First-principles data

K₂Ti₂O₅ (potassium dititanate) [C2/m, no. 12], S incorporated on the O sublattice (next to 1 Ti), 1 in 20
functional: LDA
remark: doubtful: it includes the strain energy of another functional's geometry
substitutional energy: 2.87 eV

Fr₂AsOF₅(100) surface [I4mm, no. 107], 12.7 Å film
functional: LDA
EA: 2.82 eV

MnIr3Al2 [P-3m1]
functional: HSE06
DOS near E_F (about ±0.4 eV): 0.204 states/eV per atom
spin polarization around the Fermi energy: 38.08 %
maximum site-projected spin moment: 4.133 μB

AuPd₆Pt [P4/mmm, no. 123], neutral vacancy on the Pd sublattice (next to 2 Au, 8 Pd and 2 Pt), 32-atom cell
functional: PBEsol
DOS near E_F (about ±0.4 eV): 1.531 states/eV per atom

MgK₂C₂O₆ [R-3m, no. 166], Na incorporated on the Mg sublattice, 1 in 4
functional: WC
remark: doubtful: it includes the strain energy of another functional's geometry
substitutional energy: 3.18 eV

Ni₃CoRh₁₂ [P4/mmm, no. 123]
functional: HSE12s
DOS near E_F (about ±0.4 eV): 0.530 states/eV per atom
spin polarization around the Fermi energy: -55.29 %
maximum site-projected spin moment: 2.335 μB

TiHf₆N₇ [R-3, no. 148]
functional: LDA
remark: doubtful
DOS near E_F (about ±0.4 eV): 0.345 states/eV per atom

PtRh, (10-11) film, about 9 Å thick ({533} on the underlying cubic axes)
functional: HSE06
work function φ: 5.32 eV

ordered BeSe₀.₅Te₀.₅ [P-4m2, no. 115], Sb incorporated on the Se sublattice, 1 in 16
functional: LC-ωPBE
remark: doubtful
calculated widest band gap in the vicinity of the Fermi level: 4.834 eV

ZrY₂Sb₃ [I4/mmm, no. 139], Pb incorporated on the Sb sublattice (next to 2 Y and 4 Zr), 1 in 15
functional: PBEsol
substitutional energy: 0.95 eV

MnNi2S6 [C2/m], sheet, 1 layer
functional: MS1
VBM depth below vacuum: 5.86 eV

ordered W₀.₅Mo₀.₅Te₀.₅SSe₀.₅, sheet
functional: Stillinger-Weber (force field)
mixing enthalpy ΔH_mix with respect to WMoS₃Se and WMoTe₃Se in the same 2D structure: 24.36 meV atom⁻¹

ZnCd₂SeTe₂(100) surface [I-4m2, no. 119], 6.6 Å film
functional: HSE06
calculated E_g (direct): 2.194 eV

TiBa₂S₃Se(010) surface [Immm, no. 71], 12.2 Å film
functional: HISS
VBM depth below vacuum: 5.14 eV

Hf3ZnGa3 [C2/m], (100) surface, 9.5 Å film
functional: r2SCAN
DOS near E_F (about ±0.2 eV): 0.550 states/eV per atom

NiTeO₄ [P2₁/c, no. 14], F incorporated on the O sublattice (next to 2 Ni and 1 Te), 1 in 24
functional: r2SCAN
net μ_spin per cell: 0.979 μB
maximum site-projected spin moment: 1.696 μB

ordered Mg₀.₅Zn₀.₅S(001) surface [Pnma, no. 62], 13.7 Å film
functional: HSE06
EA: 3.06 eV

RbTeS2 [P1]
functional: HSE06
conduction-band effective mass: 0.88 m_e

Fe₂VS₄ [Pm, no. 6]
functional: PET-OMat-S (machine-learned potential)
atomic volume: 16.1 Å^3/atom

CuAlSe₂ (copper aluminum selenide) [P4₂/m, no. 84], (101)-oriented surface, 4.2 Å film
functional: HSE12
calculated E_g (direct): 3.260 eV
measured: bulk CuAlSe2 (chalcopyrite, I-42d): band gap 2.67 eV

Ga₅IrSc₃ [P31m, no. 157], neutral vacancy on the Ga sublattice (9-fold site), 27-atom cell
functional: r2SCAN
average outward displacement of the defect's nearest neighbors: -0.010 Å
maximum host-atom displacement: 0.055 Å

Nb3In [Pm-3n], Na substituting for In, 1 in 8
functional: r²SCAN+SOC
substitutional energy: 3.67 eV

Sc3Ni3LiZn2Al3 [Imm2]
functional: PET-OMat-S (machine-learned potential)
atomic volume: 14.8 Å^3/atom

Sc₅Ge₃ [P6₃/mcm, no. 193]
functional: OFR2
DOS near E_F (about ±0.4 eV): 0.618 states/eV per atom

NaScP2S6 [Fdd2], Hf substituting for Sc, 1 in 4
functional: optPBE-vdW
net μ_spin per cell: 0.998 μB
maximum site-projected spin moment: 0.398 μB

Al₂Fe₃V₃ [R3m, no. 160], neutral antisite vanadium on the Al sublattice (next to 7 Fe and 7 V), 32-atom cell
functional: r²SCAN+rVV10
remark: doubtful
DOS near E_F (about ±0.4 eV): 0.442 states/eV per atom
spin polarization around the Fermi energy: -30.15 %
net μ_spin per cell: 10.05 μB
maximum site-projected spin moment: 1.707 μB

Cd4ZnS5 [R3m], (11-20) surface, 8.1 Å film
functional: PBEsol
EA: 4.26 eV

Rh₂YB₂C(100) surface [I4/mmm, no. 139], 7.5 Å film
functional: rev-vdW-DF2
remark: doubtful: it includes the strain energy of another functional's geometry
surface energy σ: 2.16 J/m^2

ReTe₂ (rhenium ditelluride) [P-1, no. 2], sheet, 1 layer
functional: r²SCAN+rVV10+SOC
calculated energy band gap: 0.99 eV

ordered Mg₀.₅Zn₀.₅S₀.₇₅Se₀.₂₅ [R3m, no. 160], Ga incorporated on the Zn sublattice (next to 4 S), 1 in 8
functional: HSE06
calculated electronic gap between occupied and empty levels: 0.000 eV

CaRh6Ge3Sb [P-6m2], neutral Rh vacancy (11-fold site), 33-atom cell, from the pure elements
functional: PBEsol
defect formation energy: 1.61 eV

Pd₂Pt₃(110) surface [I4/mmm, no. 139], 5.8 Å film
functional: N12
remark: doubtful: it includes the strain energy of another functional's geometry
surface energy σ: 1.92 J/m^2